With r2SCAN+rVV10, we obtain for CrNaSe₆Sn₂ (P-31m) an average volume per atom of 26.7 A^3/atom.